First-principles data

According to r2SCAN, with faces that a learned potential relaxed and DFT didn't, Ir4B5 (P6_3/mmc, No. 194) (face: (0 0 1)) has a formation energy of a 5 nm nanoparticle from MLIP-relaxed slabs (no DFT relaxation) of 0.029 eV atom⁻¹.